otherwise H-terminated Al0.25Ga0.75N(0001), reaction Mg(C5H5)2(g) + NH2* → NH(MgC5H5)* + C5H6(g) (exchange with a surface group; the two bonds swap partners) at a surface Ga atom, θ(H) = 3/4, H adsorbed on a neighbouring Ga atom, in-plane cell area 1.04 nm² / ωB97M-V//r2SCAN+rVV10 (remark: not checked against measurements; a higher saddle may lie on the way; one random arrangement of the alloy; the saddle covers only a later part of the step; the surface rearranged as it relaxed) / forward barrier from the beginning of the reaction path: 2.21 eV / transition state energy with respect to the isolated reactants: 0.28 eV / E_a,rev (from adsorbed products): 0.75 eV